crystal	symmetry	case	functional	result
hcp yttrium	-	-	RPBE	ρλ figure of merit for basal-plane transport 15.86 10⁻¹⁶ Ω m²; ρ × λ parallel to the c axis 6.572 10⁻¹⁶ Ω m²
Hf2NbCN2	P3m1	-	r2SCAN meta-GGA	ρλ figure of merit for basal-plane transport 7.921 10⁻¹⁶ Ω m²; ρ × λ parallel to the c axis 14.96 10⁻¹⁶ Ω m²; Poisson's ratio νH in the Hill approximation 0.227; longitudinal sound velocity vl (polycrystalline) 6.639 km/s; isotropic aggregate VS 3.946 km/s; elastic-constant Debye temperature TD 574.8 K
NiAs-type SnCu	-	under biaxial strain of +2.4% in the (0001) plane	DFT (PBEsol)	ρλ figure of merit for basal-plane transport 8.561 10⁻¹⁶ Ω m²; ρ × λ parallel to the c axis 10.12 10⁻¹⁶ Ω m²; strain-induced change in total energy 12.30 meV per atom; mean in-plane stress (negative in compression) 4.353 GPa
TiWN2	P-6m2	-	DFT (PBEsol)	ρλ figure of merit for basal-plane transport 27.30 10⁻¹⁶ Ω m²; ρ × λ parallel to the c axis 73.57 10⁻¹⁶ Ω m²
sudburyite (palladium monoantimonide)	-	+3% biaxial strain parallel to (0001), zero out-of-plane strain	DFT (PBEsol)	ρλ figure of merit for basal-plane transport 9.754 10⁻¹⁶ Ω m²; ρ × λ parallel to the c axis 10.80 10⁻¹⁶ Ω m²; strain-induced change in total energy 28.44 meV per atom; mean in-plane stress (negative in compression) 6.889 GPa
hexagonal close-packed titanium	-	under biaxial strain of -1.6% in the (0001) plane	DFT (PBEsol)	ρλ figure of merit for basal-plane transport 13.02 10⁻¹⁶ Ω m²; ρ × λ parallel to the c axis 9.481 10⁻¹⁶ Ω m²; strain-induced change in total energy 5.642 meV per atom; mean in-plane stress (negative in compression) -3.321 GPa
B2 MgLa	Pm-3m	-2% [001] uniaxial strain	r2SCAN meta-GGA	ρλ figure of merit for basal-plane transport 15.04 10⁻¹⁶ Ω m²; ρ × λ parallel to the c axis 15.68 10⁻¹⁶ Ω m²; strain-induced change in total energy 0.889 meV per atom; axial stress under uniaxial loading (tensile positive) -0.482 GPa
Ru3Ir	P-6m2	-	r2SCAN meta-GGA	ρλ figure of merit for basal-plane transport 5.094 10⁻¹⁶ Ω m²; ρ × λ parallel to the c axis 5.813 10⁻¹⁶ Ω m²
epsilon-titanium(II) hydride	-	at 5 GPa	DFT (PBEsol)	ρλ figure of merit for basal-plane transport 15.81 10⁻¹⁶ Ω m²; ρ × λ parallel to the c axis 13.73 10⁻¹⁶ Ω m²
MoSiC2	P-4m2	-	r2SCAN meta-GGA	ρλ figure of merit for basal-plane transport 7.469 10⁻¹⁶ Ω m²; ρ × λ parallel to the c axis 9.201 10⁻¹⁶ Ω m²
fcc copper	-	+2% [111] uniaxial strain	LDA (VWN)	ρλ figure of merit for basal-plane transport 6.549 10⁻¹⁶ Ω m²; ρ × λ parallel to the c axis 6.609 10⁻¹⁶ Ω m²
rock-salt TiN	Fm-3m	+1% uniaxial strain along [111]	RPBE	ρλ figure of merit for basal-plane transport 6.115 10⁻¹⁶ Ω m²; ρ × λ parallel to the c axis 6.360 10⁻¹⁶ Ω m²; strain-induced change in total energy 1.134 meV per atom; axial stress under uniaxial loading (tensile positive) 3.963 GPa
palladium	Fm-3m	under biaxial strain of +0.75% in the (001) plane	DFT (PBEsol)	ρλ figure of merit for basal-plane transport 4.011 10⁻¹⁶ Ω m²; ρ × λ parallel to the c axis 4.005 10⁻¹⁶ Ω m²; strain-induced change in total energy 0.672 meV per atom; mean in-plane stress (negative in compression) 0.945 GPa
B2 AgCd	-	-2.4% [111] uniaxial strain	DFT (PBEsol)	ρλ figure of merit for basal-plane transport 8.908 10⁻¹⁶ Ω m²; ρ × λ parallel to the c axis 8.697 10⁻¹⁶ Ω m²; axial stress under uniaxial loading (tensile positive) -3.952 GPa
Pt2Si	I4/mmm	at 2 GPa	DFT (PBEsol)	ρλ figure of merit for basal-plane transport 17.42 10⁻¹⁶ Ω m²; ρ × λ parallel to the c axis 6.203 10⁻¹⁶ Ω m²
gamma titanium monoaluminide	-	-	DFT (PBE)	ρλ figure of merit for basal-plane transport 8.258 10⁻¹⁶ Ω m²; ρ × λ parallel to the c axis 10.34 10⁻¹⁶ Ω m²
hcp elemental sodium	-	-	DFT (PBEsol)	ρλ figure of merit for basal-plane transport 13.89 10⁻¹⁶ Ω m²; ρ × λ parallel to the c axis 13.92 10⁻¹⁶ Ω m²; energy relative to bcc -0.73 meV per atom
B2 ScRu	-	under biaxial strain of -1% in the (001) plane	DFT-LDA	ρλ figure of merit for basal-plane transport 6.059 10⁻¹⁶ Ω m²; ρ × λ parallel to the c axis 6.216 10⁻¹⁶ Ω m²; strain-induced change in total energy 2.923 meV per atom; mean in-plane stress (negative in compression) -2.974 GPa
hexagonal molybdenum monophosphide	-	-0.8% [0001] uniaxial strain	AM05	ρλ figure of merit for basal-plane transport 12.19 10⁻¹⁶ Ω m²; ρ × λ parallel to the c axis 8.849 10⁻¹⁶ Ω m²; strain-induced change in total energy 1.208 meV per atom; axial stress under uniaxial loading (tensile positive) -3.435 GPa
TaW2	I4/mmm	-	r2SCAN meta-GGA	ρλ figure of merit for basal-plane transport 9.596 10⁻¹⁶ Ω m²; ρ × λ parallel to the c axis 11.65 10⁻¹⁶ Ω m²
cubic tantalum(IV) carbide	-	under biaxial strain of -1.6% in the (001) plane	DFT (PBEsol)	ρλ figure of merit for basal-plane transport 6.697 10⁻¹⁶ Ω m²; ρ × λ parallel to the c axis 6.886 10⁻¹⁶ Ω m²; strain-induced change in total energy 15.12 meV per atom; mean in-plane stress (negative in compression) -14.74 GPa
tetragonal lanthanum carbide	-	under biaxial strain of -1% in the (001) plane	DFT (PBEsol)	ρλ figure of merit for basal-plane transport 13.64 10⁻¹⁶ Ω m²; ρ × λ parallel to the c axis 9.722 10⁻¹⁶ Ω m²; strain-induced change in total energy 2.498 meV per atom; mean in-plane stress (negative in compression) -2.478 GPa
AlP2	P6/mmm	-	AM05	ρλ figure of merit for basal-plane transport 4.558 10⁻¹⁶ Ω m²; ρ × λ parallel to the c axis 6.183 10⁻¹⁶ Ω m²
B32 NaIn	-	under biaxial strain of -1.2% in the (001) plane	DFT (PBEsol)	ρλ figure of merit for basal-plane transport 30.69 10⁻¹⁶ Ω m²; ρ × λ parallel to the c axis 26.42 10⁻¹⁶ Ω m²; strain-induced change in total energy 0.552 meV per atom; mean in-plane stress (negative in compression) -0.335 GPa